DFT results

zinc and molybdenum co-doped zinc blende GaN, 12.5 at.% Zn and 4.17 at.% Mo on the cation sublattice, stress-free, one quasi-random Ga40Zn6Mo2N48 cell | GGA-PBEsol (remark: the same calculation in HSE06 missed its lab check) | calculated E_g (counting any defect levels): 0.44 eV
perovskite phase of CaHfO3, (110) film at 0% biaxial strain, space group P-1 | HSE06 on r2SCAN+rVV10 geometries (remark: not checked against measurements) | calculated E_g: 6.11 eV
Pb-doped polar orthorhombic Hf0.5Zr0.5O2 (Pca2₁) with Pb on 6.25% of cation sites and charge-compensating vacancies on 3.12% of O sites, stress-free, one quasi-random Hf15Zr15Pb2O62 cell, lowest unconstrained path found for polarization reversal in 32 formula units | HSE06 on r2SCAN+rVV10 geometries | calculated E_g (at the transition state): 4.16 eV
P21/c-phase ZrO2 with 6.25% of cation sites La, 3.12% of cation sites Ce and 1.56% of O sites vacant to compensate charge, stress-free, one quasi-random Zr29La2CeO63 cell | DFT-LDA (remark: not checked against measurements) | calculated E_g (counting any defect levels): 1.95 eV
P21/c-phase ZrO2 with 6.25% of cation sites La, 6.25% of cation sites Ga and 3.12% of O sites vacant to compensate charge, stress-free, one quasi-random Zr28La2Ga2O62 cell | HSE06 on r2SCAN+rVV10 geometries (remark: not checked against measurements) | calculated E_g (counting any defect levels): 5.33 eV
TiO2 (rutile phase, 8-f.u. supercell, 4 Ti replaced with Zr), one quasi-random cell, stress-free, space group Cm | DFT-LDA (remark: not checked against measurements) | calculated E_g: 2.25 eV
w-AlN:In with In at 8.33% of cation sites, (0001) film at +2% biaxial strain, one quasi-random Al44In4N48 cell, uniform polarization reversal through the layered hexagonal structure | HSE06 on r2SCAN+rVV10 geometries | calculated E_g (at the transition state): 4.13 eV
monoclinic (P21/c) HfO2 with Sn on 25% of the cation sites, stress-free, one quasi-random Hf24Sn8O64 cell | HSE (remark: not checked against measurements) | calculated E_g (counting any defect levels): 5.03 eV
α-PbO2-type TiO2 with 1 Al for Ti and 1 Ta for Ti in 8 formula units, lowest arrangement found, stress-free, space group P1 | HSE06 on r2SCAN+rVV10 geometries (remark: not checked against measurements; the α-PbO2-type cell's phonons weren't tested) | calculated E_g: 4.29 eV
polar orthorhombic (Pca21) ZrO2 with N on 3.12% of the anion sites and compensating vacancies on 1.56% of the O sites, (111) film at -2% biaxial strain, Zr32O61N2 cell | r2SCAN+rVV10 (remark: not checked against measurements) | calculated E_g (counting any defect levels): 3.75 eV
non-polar orthorhombic (Pbcn) Hf0.5Zr0.5O2 with Sn on 37.5% of the cation sites, stress-free, one quasi-random Sn12Hf10Zr10O64 cell | HSE06 on r2SCAN+rVV10 geometries (remark: not checked against measurements) | calculated E_g (counting any defect levels): 5.01 eV
rock salt-type GaN:Er (16.7% of cations), stress-free, one quasi-random Ga40Er8N48 cell | HSE06 on r2SCAN+rVV10 geometries (remark: this method missed its lab check; 4f levels left out) | calculated E_g (counting any defect levels): 2.59 eV
Si-doped non-polar orthorhombic HfO2 (Pbcn), Si on 3.12% of cation sites, 3.12% of O sites vacant and uncompensated, stress-free, one quasi-random Hf31SiO62 cell | r²SCAN (remark: not checked against measurements) | calculated E_g (counting any defect levels): 1.44 eV
TiO2:Ba,F (rutile, 1 Ba_Ti + 2 F_O in 16 f.u.), lowest arrangement found, stress-free, space group P1 | GGA-PBEsol (remark: not checked against measurements; the rutile cell is partly reconstructed; the rutile cell can't hold a distortion that may lower it) | calculated E_g: 2.11 eV
monoclinic (P21/c) HfO2 with Y on 6.25% of the cation sites, Si on 3.12% of the cation sites and compensating vacancies on 1.56% of the O sites, stress-free, one quasi-random Hf29Y2SiO63 cell | HSE (remark: not checked against measurements) | calculated E_g (counting any defect levels): 5.67 eV
Sn-doped CaTiO3 perovskite (7 Sn replacing Ti per 8 f.u.), one quasi-random cell, stress-free, space group P-1 | r2SCAN+rVV10 (remark: not checked against measurements) | calculated E_g: 3.62 eV
non-polar orthorhombic (Pbcn) HfO2 with Sc on 6.25% of the cation sites, compensating vacancies on 1.56% of the O sites and uncompensated vacancies on 1.56% of the O sites, stress-free, one quasi-random Hf30Sc2O62 cell | GGA-PBEsol (remark: not checked against measurements) | calculated E_g (counting any defect levels): 1.53 eV
HfO2 (polar orthorhombic, Pca2_1) co-doped with La on 6.25% and Sc on 6.25% of cation sites, with charge-compensating vacancies on 3.12% of the O sublattice, stress-free, one quasi-random Hf28La2Sc2O62 cell, lowest unconstrained path found for polarization reversal in 32 formula units | HSE06 on r2SCAN+rVV10 geometries | calculated E_g (at the transition state): 4.67 eV
monoclinic (P21/c) Hf0.5Zr0.5O2 with Sr on 9.38% of the cation sites and compensating vacancies on 4.69% of the O sites, stress-free, one quasi-random Zr15Hf14Sr3O61 cell | HSE06 on r2SCAN+rVV10 geometries (remark: not checked against measurements) | calculated E_g (counting any defect levels): 5.03 eV
tetragonal (P42/nmc) Hf0.5Zr0.5O2 with Ce on 18.8% of the cation sites, stress-free, one quasi-random Hf13Zr13Ce6O64 cell | r2SCAN+rVV10 (remark: not checked against measurements; the tetragonal cell is distorted, and is tetragonal only on average) | calculated E_g (counting any defect levels): 2.31 eV
Hf-doped CaTiO3 perovskite (6 Hf replacing Ti per 8 f.u.), one quasi-random cell, stress-free, space group P1 | DD-PBE0 on r2SCAN+rVV10 geometries (remark: not checked against measurements) | calculated E_g: 5.23 eV
wurtzite Al0.83Sc0.17N with Y on 4.17% of the cation sites, stress-free, one quasi-random Al38Sc8Y2N48 cell | r²SCAN (remark: the same calculation in HSE06 missed its lab check) | calculated E_g (counting any defect levels): 4.10 eV
wurtzite GaN with Zn on 16.7% of the cation sites and Si on 16.7% of the cation sites, (0001) film at +2% biaxial strain, one quasi-random Ga32Zn8Si8N48 cell | r2SCAN+rVV10 (remark: the same calculation in HSE06 missed its lab check) | calculated E_g (counting any defect levels): 1.68 eV
5-layer stack of WS2 in AbA BcB CaC AcA CaC stacking, sites lettered from the bottom, anions in capitals | DFT-LDA (remark: not checked against measurements) | calculated E_g: 0.94 eV
anatase TiO2 with 1 V for Ti and 1 N for O in 8 formula units, lowest arrangement found, stress-free, space group Cm | DFT-LDA (remark: not checked against measurements) | calculated E_g: 1.54 eV
monoclinic Hf0.5Zr0.5O2, space group P21/c, doped with scandium (12.5% of cation sites) and containing 3.12% compensating oxygen vacancies, stress-free, one quasi-random Hf14Zr14Sc4O62 cell | HSE06 on r2SCAN+rVV10 geometries (remark: not checked against measurements) | calculated E_g (counting any defect levels): 4.99 eV
(Li, Ga) co-doped layered hexagonal ZnO with 4.17% Li and 4.17% Ga on the cation sites, layers held flat, stress-free, one quasi-random Zn44Li2Ga2O48 cell | r2SCAN+rVV10 (remark: the same calculation in HSE06 missed its lab check) | calculated E_g (counting any defect levels): 1.34 eV
antiparallel-stacked HfSe2 bilayer in the AbC AcB configuration, under a vertical pressure of 8 GPa, sites lettered from the bottom, anions in capitals | HSE06 on r2SCAN+rVV10 geometries (remark: not checked against measurements) | calculated E_g: 1.23 eV
vacancy-compensated P21/c HfO2 with 6.25 cation% Y and 1.56% of the O sites empty (dopants filling adjacent cation layers in sequence, layer normal along c of the polar phase), stress-free, Hf30Y2O63 cell | HSE (remark: not checked against measurements) | calculated E_g (counting any defect levels): 5.27 eV
monoclinic (P21/c) Hf0.5Zr0.5O2 with N on 6.25% of the anion sites and compensating vacancies on 3.12% of the O sites, stress-free, one quasi-random Hf16Zr16O58N4 cell | r2SCAN+rVV10 (remark: not checked against measurements) | calculated E_g (counting any defect levels): 3.48 eV
Sr-doped polar orthorhombic Hf0.5Zr0.5O2 (Pca2₁) with Sr on 3.12% of cation sites and charge-compensating vacancies on 1.56% of O sites, (111) film at +1% biaxial strain, one quasi-random Zr16Hf15SrO63 cell | DFT-LDA (remark: not checked against measurements) | calculated E_g (counting any defect levels): 3.55 eV
layered hexagonal GaN doped with 50 cat% In, held flat, stress-free, one quasi-random Ga24In24N48 cell | r2SCAN+rVV10 (remark: the same calculation in HSE06 missed its lab check) | calculated E_g (counting any defect levels): 0.88 eV